{"formula": "a-In–Ga–Zn–O with cation ratio In:Ga:Zn = 1:2:1", "case": "O atom (bonded to 1 In and 2 Ga; 2.72 Å from the defect) at an O vacancy holding one H (charge +1; as H on metal; the missing O was bonded to 1 In and 2 Ga; nearest metals Ga at 1.9 Å, In at 2.0 Å, Ga at 2.9 Å, In at 3.1 Å and Zn at 3.3 Å)", "xc": "r2SCAN", "remark": "not checked against measurements; a learned potential made the glass; includes a lasting rearrangement of the glass; without the cell's charged background, about 0.2 eV higher per unit of positive charge; with the core hole its sign may differ", "initial-state O 1s core-level binding energy shift relative to the O average in the defect-free film [eV]": 0.37, "initial-state O 1s core-level binding energy shift relative to the same atom in the defect-free structure [eV]": 0.01}
{"formula": "gaseous Cu(dmap)⁺", "case": "doublet, cation of: (1-dimethylamino-2-propoxo)copper", "xc": "ωB97X-D3(BJ)", "distance between Cu and O [angstrom]": 1.790, "distance between Cu and N [angstrom]": 1.970, "bond angle ∠(N–Cu–O) [degrees]": 92}